H₂CdO₂ (Cm, #8), Ga replacing Cd, on 1 of 6 sublattice sites by r²SCAN → substitution energy -0.08 eV
CaO, Sr replacing Ca, on 1 of 27 sublattice sites by BLYP (remark: doubtful: it includes the strain energy of another functional's geometry) → substitution energy 0.69 eV
MgLaSn (P63/mmc), Bi substituting for Sn, 1 in 12 by SG4 (remark: doubtful: it includes the strain energy of another functional's geometry) → substitution energy 0.07 eV
antiperovskite Sc₃InN (Pm-3m, #221), Be replacing In, on 1 of 8 sublattice sites by GGA-PBEsol → substitution energy 1.75 eV
Ag2BiSbSe4 (Imma), I substituting for Se (next to 3 Ag, 1 Bi and 2 Sb), 1 in 16 by HSE (remark: doubtful: it includes the strain energy of another functional's geometry) → substitution energy 0.79 eV
CaMg₃C₄O₁₂ (R32, #155), S replacing O (site 2 of 3), on 1 of 24 sublattice sites by HSE → substitution energy 4.32 eV
Pt₅SnSb (P4/mmm, #123), Pb replacing Sb, on 1 of 4 sublattice sites by HSE (remark: doubtful: it includes the strain energy of another functional's geometry) → substitution energy 0.85 eV
IrBiSe (P2₁3, #198), Sn replacing Bi, on 1 of 8 sublattice sites by GGA-PBEsol (remark: doubtful) → substitution energy -0.07 eV
Hf₃Si₂ (P4/mbm, #127), Sn replacing Si, on 1 of 12 sublattice sites by GGA-PBEsol → substitution energy 1.59 eV
TiIrP (P31m), C substituting for P (9-fold site), 1 in 9 by WC (remark: doubtful: it includes the strain energy of another functional's geometry) → substitution energy 3.00 eV
Zr₃Ti₃GaSb₂ (P-62m, #189), Bi replacing Sb, on 1 of 6 sublattice sites by r²SCAN → substitution energy 1.03 eV
La₂Cu₄Ge₃As (P4mm, #99), Si replacing Ge (site 1 of 3), on 1 of 9 sublattice sites by PET-MAD-S 1.6 (machine-learned potential) → substitution energy -0.04 eV
In3Ga2Al3As8 (P222), Sn substituting for In (site 2 of 3), 1 in 6 by vdW-DF3-opt2 (remark: doubtful: it includes the strain energy of another functional's geometry) → substitution energy 0.82 eV
Ga6AlP3As4 (Cm), Cd substituting for Ga (site 3 of 6), 1 in 18 by SevenNet-l3i5+D3(BJ) (machine-learned potential) → substitution energy 0.89 eV
ZrVCu₂Ge₄ (P4mm, #99), In replacing Ge (next to 4 Cu and 4 V), on 1 of 16 sublattice sites by GGA-PBEsol → substitution energy 0.71 eV
CsBeCuS2 (Cmme), Mg substituting for Be, 1 in 8 by MS0 (remark: doubtful: it includes the strain energy of another functional's geometry) → substitution energy -0.72 eV
o-MAX TiMo₂AlC₂, Pb replacing Mo, on 1 of 16 sublattice sites by r²SCAN+SOC (remark: doubtful: it includes the strain energy of another functional's geometry) → substitution energy 5.49 eV
K₂Te₃ (Pnma, #62), Sr replacing K, on 1 of 16 sublattice sites by PET-MAD-S 1.6 (machine-learned potential) → substitution energy -1.38 eV
AlAsO₄ (Cmmm, #65), F replacing O (next to 2 Al and 1 As), on 1 of 32 sublattice sites by r²SCAN+rVV10 → substitution energy 0.60 eV
alpha′-Ag3In (Pm-3m), Y substituting for Ag, 1 in 24 by r²SCAN (remark: doubtful) → substitution energy -0.77 eV
MgC₂ (P4₂/mnm, #136), Sn replacing Mg, on 1 of 8 sublattice sites by GGA-PBEsol → substitution energy 3.96 eV
Cs₂CaF₄ (I4/mmm, #139), Ba replacing Cs, on 1 of 10 sublattice sites by GGA-PBEsol → substitution energy 0.72 eV
Cr₃Si (Pm-3n, #223), Co replacing Cr, on 1 of 24 sublattice sites by revTPSS (remark: doubtful: it includes the strain energy of another functional's geometry) → substitution energy 0.74 eV
NbCo₂Al₃ (P4/mmm, #123), Cd replacing Al (8-fold site), on 1 of 12 sublattice sites by DFT-LDA (remark: doubtful: it includes the strain energy of another functional's geometry) → substitution energy 2.34 eV